[r2SCAN+rVV10] Cl/Ge(001)-(2×1), neutral Pb atom on Ge's site, surface cell area 1.28 nm²: mean Pb-host bond distance (Pb in the 6th atomic layer) = 2.64 Å, mean Pb–host bond length at a layer-9 site = 2.63 Å